formula & method & remark & valence band step from InAs to ZnTe [eV] & conduction band step from InAs to ZnTe [eV] \\
\hline
ZnTe(110) deposited on InAs(110), coincidence cell 2 & r2SCAN+rVV10 with HSE06 band edges & this method missed its lab check & -0.20 & 1.55 \\